Calculated properties

the reaction Ru(EtCp)(dmpd)* → Ru(cyclo[C(CH2CH3)CCHCHCH])(dmpd)* + H* on Ru(10-15) precovered with 1.2 dmpd per nm² (1.69 nm² cell, dmpd: 2,4-dimethylpentadienyl) was studied in harmonic transition-state theory on RPBE//rev-vdW-DF2 (remark: may be too fast, as any rise to the separated fragments isn't counted), where its log10(s_r) at 300 °C, with s_r the reactive sticking coefficient without blocking by the layer equals -24.2.
Within harmonic transition-state theory on RPBE//rev-vdW-DF2, the reaction Rh(acac)3* → Rh(acac)2* + acac* on Rh(111) precovered with 3.8 CO per nm² (1.57 nm² cell, acac: acetylacetonate) (remark: any barrier to entering the layer is left out; DFT didn't follow the whole path; may be too fast, as any rise to the separated fragments isn't counted) is found to have a log10(s_r) at 300 °C, with s_r the reactive sticking coefficient without blocking by the layer of -34.4.